Computed values

Calculations on the (0001) surface of hexagonal diamond Sn (space group P63/mmc) (11.3 Å film, hydrogen-capped) with rSCAN yield an ionization energy of 4.64 eV.
With r2SCAN+D3(BJ), we obtain for a neutral vacancy on the oxygen sublattice (next to 2 Mg and 2 Sn) in Mg1 O4 Sn3 (space group Pmm2, no. 25) (32-atom supercell) a mean outward shift of the defect site's first shell of neighbours of 0.007 Å and a largest shift of a host atom of 0.140 Å.
Calculations on Nb2Cr2CN (space group P4mm) with PET-OMat-S (machine-learned potential) yield a formation energy of -0.50 eV/atom.
Calculations on Sb substituting for S (next to 2 Nb and 1 W) in NbWS2Se2 (space group Cm) (1 in 12) with PBE+D3(BJ) yield a substitution energy of 2.44 eV.
Calculations on Cu4 Ni1 (space group C2/m, no. 12) with MEAM (force field) yield a shear modulus (Hill average) of 58.72 GPa and a Young's modulus (Hill average) of 155.9 GPa.
With MS2, we obtain for Nb1 S1 Te1 (space group R3m, no. 160) (remark: doubtful: it includes the strain energy of another functional's geometry) a formation energy of -0.80 eV/atom.
With SevenNet-l3i5 (machine-learned potential), we obtain for Ca4 O1 S11 Zr4 (space group P1, no. 1) a shear modulus (Hill average) of 30.61 GPa, a Young's modulus (Hill average) of 79.26 GPa, a highest zone-centre vibration of the computed cell of 551.8 cm⁻¹, an energy of mixing from CaZrO3 and CaZrS3 in the Pnma structure of 36.33 meV/atom, a Poisson's ratio (Hill average) of 0.295 and a longitudinal speed of sound in a polycrystal of 5.562 km/s.
Calculations on a neutral vacancy on the phosphorus sublattice in As1 Ni1 P1 (space group Pca2$_1$, no. 29) (24-atom cell, μ$_i$ = μ$_i$(pure element)) with DFT (r2SCAN) (remark: doubtful: it includes the strain energy of another functional's geometry) yield a formation energy of 2.05 eV.
With DFT (PBE), we obtain for the (010) surface of Al1 As2 Ga2 Sb1 (space group Cm, no. 8) (4.2 Å thick) an ionization energy of 5.21 eV.
Calculations on ordered Zr$_{0.5}$Ti$_{0.5}$N (space group P4/mmm, no. 123) with DFT (PBEsol) yield a formation energy of -2.10 eV/atom.
Calculations on a platinum substitutional in hcp osmium (sublattice concentration 1/36) with DFT (PBE) yield a substitution energy of 0.35 eV.
Calculations on an isolated sheet of Cu1 O2 Sn1 (space group P4mm, no. 99) (2-layer) with DFT (PBEsol) yield a calculated band gap of 0.00 eV.
Calculations on Mo substituting for Nb (site 2 of 3) in TaNb3C3 (space group R3m) (under +1.5% of biaxial strain in the (0001) plane (on the ordered crystal's own axes), 1 in 12) with DFT (PBE) yield a lattice constant a of 3.187 Å, a lattice constant c of 30.28 Å, a mean distance from the doped site to its 3 nearest neighbours of 2.149 Å and a change in volume per atom of -0.552 %.
Calculations on selenium at the iodine position in paraelectric antimony sulphoiodide (sublattice concentration 1/8) with MACE-MPA-0+D3(BJ) (machine-learned potential) yield a substitution energy of 1.19 eV.
With PET-OMAD-S (machine-learned potential), we obtain for the (11-20) surface of Mg1 S2 (space group R-3m, no. 166) (15.9 Å thick) a surface energy of 0.65 J/m2.
With hybrid DFT (HSE06), we obtain for α-cristobalite silicon(IV) oxide (space group P4$_1$2$_1$2, no. 92) a calculated band gap of 7.31 eV. Measurements on SiO2 (quartz, P3121) find a band gap of 9.0 eV (approximate).
With DFT (PBE), we obtain for Zr3Al (space group Pm-3m) a density of states within about 0.2 eV of the Fermi level of 0.726 states/eV per atom and a mean Fermi velocity of 3.191 10⁵ m/s.
Calculations on the (10-10) surface of Cd1 Mg3 Te6 Zn2 (space group P31m, no. 157) (13.4 Å thick) with DFT (PBEsol) yield an ionization energy of 5.58 eV.
Calculations on the (100) surface of rutile SnO2 (space group P42/mnm) (11.9 Å film) with DFT (PBEsol) yield an electron affinity of 6.63 eV. As measured, SnO2 (P42/mnm) has an electron affinity of 4.8 eV.
With DFT (r2SCAN), we obtain for H1 Mo1 O5 W1 (space group Imm2, no. 44) (large pair separation) (remark: doubtful) a net spin moment of the cell of 0.366 μB and a largest spin moment on one atom of 0.074 μB.
Calculations on Bi substituting for Ta in TaMoS2Se2 (space group P-6m2) (1 in 4) with r2SCAN+rVV10 yield a density of states within about 0.4 eV of the Fermi level of 0.229 states/eV per atom.
With DFT (r2SCAN), we obtain for Cs2 Ge1 I6 (space group Fm-3m, no. 225) (remark: doubtful: it includes the strain energy of another functional's geometry) a formation energy of -1.07 eV/atom.
Calculations on the (100) surface of Hf1 Ni1 Si2 (space group Pmn2$_1$, no. 31) (5.7 Å thick) with PET-OMat-S (machine-learned potential) yield a surface energy of 1.33 J/m2.
With DFT (LDA), we obtain for a sheet of In2SeS (space group R3m) (2 layers) (remark: doubtful) an ionization energy of 6.19 eV.
Calculations on the (11-20) surface of Hg2Zn2Se2TeS (space group R3m) (8.6 Å film) with DFT (PBE) yield a surface energy of 0.07 J/m2.
Calculations on the (110) surface of L10 iron platinum (space group P4/mmm, no. 123) (5.7 Å thick) with DFT (PBE) yield a work function of 5.03 eV.
Calculations on a sheet of α-SnSe (space group Pnma) (4 layers) with rev-vdW-DF2 yield a mean distance to the nearest neighbour of 2.765 Å, a height between the outermost atoms of 20.39 Å and a mean spacing of the layers of 5.815 Å.
With DFT (r2SCAN), we obtain for Ti2HfCN2 (space group Immm) a lattice constant a of 3.087 Å, a lattice constant b of 4.423 Å and a lattice constant c of 9.235 Å.
With DFT (LDA), we obtain for a neutral Sc vacancy in ScAlO3 (space group R3c) (40-atom cell, from the pure elements) (remark: doubtful: it includes the strain energy of another functional's geometry) a formation energy of 13.70 eV.
Calculations on vacancy-ordered double perovskite rubidium hexabromostannate(IV) (space group Fm-3m, no. 225) with DFT (PBE) yield a density of 3.835 g/cm³, a mean distance to the nearest neighbour of 2.927 Å, a lattice constant a of 11.00 Å and a mean distance from Br to its nearest neighbour of 2.651 Å. As measured, Rb2SnBr6 (Fm-3m) has a = 10.6 Å (J1_1 (K2PtCl6 type), diffraction).
Calculations on N3 Ta1 Ti1 W1 (space group P3, no. 143) with DFT (PBEsol) yield a density of states within about 0.4 eV of the Fermi level of 0.151 states/eV per atom.
With DFT (PBE), we obtain for the (11-20) surface of WC-type molybdenum monocarbide (4.3 Å thick) (remark: doubtful: it includes the strain energy of another functional's geometry) a surface energy of 3.56 J/m2.